r2SCAN+rVV10 run on single H atom on free-standing monolayer 1H-WS2 with two S vacancies, one per face, as close together as possible, at the maximum of the minimum-energy path through the sheet finished: distance from the sheet's mid-plane = 0.00 Å, Bader charge of H = -0.69 e, magnetic moment in the PAW sphere of H = 0.00 μB, shortest distance from the guest H to the sheet's W = 1.78 Å, largest displacement of an atom of the sheet = 0.22 Å, deformation energy of the sheet = 0.60 eV
r2SCAN+rVV10 run on 2-atom ruthenium nucleus on the clean GaAs(110) surface, lowest-energy configuration found, surface reaction allowed (remark: this method missed its lab check; an atom lies within the surface; it reacts with the surface, and a lower structure may well be missing) finished: binding energy per atom against isolated adatoms (positive if bound) = 0.84 eV, energy per atom relative to the bulk metal = 1.55 eV